First-principles data

Task: estimate the transition-state theory on ωB97M-V//r2SCAN+rVV10 result for N,N-dimethylaniline adsorbed on methylated amorphous SiO$_{2}$ with 2.8 Si-CH$_{3}$/nm² and 1.4 OH/nm² (model of SiOCH) (1.45 nm² supercell) (remark: not checked against measurements; one patch of a glass that a learned potential made; the slab may have a lower form).
Answer: Arrhenius desorption activation energy of the intact molecule at 250 °C 0.88 eV, 150 °C rate constant for desorption as the intact molecule, as log10(k/s⁻¹) 7.8, 250 °C rate constant for desorption as the intact molecule, as log10(k/s⁻¹) 9.8, 350 °C rate constant for desorption as the intact molecule, as log10(k/s⁻¹) 11.2 and 450 °C rate constant for desorption as the intact molecule, as log10(k/s⁻¹) 12.1

Q: What does transition-state theory on r2SCAN+rVV10 give for bis(cyclopentadienyl)dimethylhafnium adsorbed on a full inhibitor layer of butanethiol (bound by BuSH → C4H9* + S* + ½ H2; 2.7 per nm²) on clean W(110) (1.48 nm² supercell) (remark: not checked against measurements; with estimated vibrations)?
A: The Arrhenius desorption activation energy of the intact molecule at 250 °C is 0.66 eV, the log10 of the prefactor of molecular desorption in s⁻¹ at 250 °C is 17.8, the 150 °C rate constant for desorption as the intact molecule, as log10(k/s⁻¹) is 9.9, the 250 °C rate constant for desorption as the intact molecule, as log10(k/s⁻¹) is 11.4 and the 350 °C rate constant for desorption as the intact molecule, as log10(k/s⁻¹) is 12.4.

Q: What does transition-state theory on r2SCAN+rVV10 give for pentakis(dimethylamido)tantalum adsorbed on a full inhibitor layer of acetylacetone (enol) (bound by Hacac → C5H7O2* + ½ H2; 2.5 per nm²) on clean Ru(0001) (1.57 nm² supercell) (remark: not checked against measurements; with estimated vibrations)?
A: The Arrhenius desorption activation energy of the intact molecule at 250 °C is 0.95 eV, the log10 of the prefactor of molecular desorption in s⁻¹ at 250 °C is 19.6, the 150 °C rate constant for desorption as the intact molecule, as log10(k/s⁻¹) is 8.2, the 250 °C rate constant for desorption as the intact molecule, as log10(k/s⁻¹) is 10.4 and the 350 °C rate constant for desorption as the intact molecule, as log10(k/s⁻¹) is 11.9.

Task: estimate the transition-state theory on rev-vdW-DF2//r2SCAN+rVV10 result for 1,3-diisopropylimidazol-2-ylidene adsorbed on clean TiN(100) surface (1.16 nm² supercell) (remark: not checked against measurements; crowded by its periodic images).
Answer: Arrhenius desorption activation energy of the intact molecule at 250 °C 1.47 eV, 150 °C rate constant for desorption as the intact molecule, as log10(k/s⁻¹) 0.3, 250 °C rate constant for desorption as the intact molecule, as log10(k/s⁻¹) 3.7, 350 °C rate constant for desorption as the intact molecule, as log10(k/s⁻¹) 5.9 and 450 °C rate constant for desorption as the intact molecule, as log10(k/s⁻¹) 7.5

Task: estimate the transition-state theory on r2SCAN+rVV10 result for MoCl5 adsorbed on a full inhibitor layer of trimethylamine (bound by NMe3 → C3H8N* + ½ H2; 3.3 per nm²) on clean Mo(110) (1.54 nm² supercell) (remark: not checked against measurements; the inhibitors move aside, over an unknown barrier; with estimated vibrations).
Answer: Arrhenius desorption activation energy of the intact molecule at 400 °C 4.34 eV, log10 of the prefactor of molecular desorption in s⁻¹ at 400 °C 18.1, 250 °C rate constant for desorption as the intact molecule, as log10(k/s⁻¹) -23.8, 400 °C rate constant for desorption as the intact molecule, as log10(k/s⁻¹) -14.4 and 550 °C rate constant for desorption as the intact molecule, as log10(k/s⁻¹) -8.5

Task: estimate the transition-state theory on rev-vdW-DF2//r2SCAN+rVV10 result for HfCl4 adsorbed on a full inhibitor layer of bis(dimethylamino)dimethylsilane (bound by SiMe2(NMe2)2 + H* → SiC4H12N* + C2H7N; 2.3 per nm²), less one molecule per cell, on monoclinic ZrO$_{2}$($\bar{1}$11), hydroxylated (4.5 bridging OH per nm²) (1.33 nm² supercell) (remark: not checked against measurements; with estimated vibrations).
Answer: Arrhenius desorption activation energy of the intact molecule at 250 °C 2.64 eV, 150 °C rate constant for desorption as the intact molecule, as log10(k/s⁻¹) -14.1, 250 °C rate constant for desorption as the intact molecule, as log10(k/s⁻¹) -8.1 and 350 °C rate constant for desorption as the intact molecule, as log10(k/s⁻¹) -4.1

Q: What does transition-state theory on optB88-vdW//r2SCAN+rVV10 give for (1,3-cyclohexadiene)(p-cymene)ruthenium adsorbed on non-crystalline HfO$_{2}$ with 6.7 surface OH groups per square nanometer (1.19 nm² supercell) (remark: not checked against measurements; one patch of a glass that a learned potential made)?
A: The Arrhenius desorption activation energy of the intact molecule at 250 °C is 1.50 eV, the 150 °C rate constant for desorption as the intact molecule, as log10(k/s⁻¹) is 0.7, the 250 °C rate constant for desorption as the intact molecule, as log10(k/s⁻¹) is 4.2, the 350 °C rate constant for desorption as the intact molecule, as log10(k/s⁻¹) is 6.5 and the 450 °C rate constant for desorption as the intact molecule, as log10(k/s⁻¹) is 8.1.

Q: What does transition-state theory on optB88-vdW//r2SCAN+rVV10 give for Mo(CO)6 adsorbed on a full inhibitor layer of hexafluoroacetylacetone (enol) (bound by Hhfac + NH2* → C5HO2F6* + NH3; 1.7 per nm²) on a-Si$_{3}$N$_{4}$ with an areal density of 4.3 per nm² for NH$_{2}$ and 4.3 per nm² for NH (1.16 nm² supercell) (remark: not checked against measurements; one patch of a glass that a learned potential made; the slab has a lower form; with estimated vibrations)?
A: The Arrhenius desorption activation energy of the intact molecule at 250 °C is 0.53 eV, the 150 °C rate constant for desorption as the intact molecule, as log10(k/s⁻¹) is 10.0, the 250 °C rate constant for desorption as the intact molecule, as log10(k/s⁻¹) is 11.3 and the 350 °C rate constant for desorption as the intact molecule, as log10(k/s⁻¹) is 12.1.

Q: What does transition-state theory on HSE06-D3(BJ)//r2SCAN+rVV10 give for H2 adsorbed on a full inhibitor layer of methanethiol (bound by MeSH + OH* → CH3S* + H2O; 4.5 per nm²) on non-crystalline Al$_{2}$O$_{3}$ with 7.2 surface OH groups per square nanometer (1.11 nm² supercell) (remark: r2SCAN+rVV10 missed its lab check on layers' densities and losses; one patch of a glass that a learned potential made; the slab has a lower form)?
A: The Arrhenius desorption activation energy of the intact molecule at 250 °C is 0.03 eV, the 150 °C rate constant for desorption as the intact molecule, as log10(k/s⁻¹) is 12.5, the 250 °C rate constant for desorption as the intact molecule, as log10(k/s⁻¹) is 12.6, the 350 °C rate constant for desorption as the intact molecule, as log10(k/s⁻¹) is 12.6 and the 450 °C rate constant for desorption as the intact molecule, as log10(k/s⁻¹) is 12.6.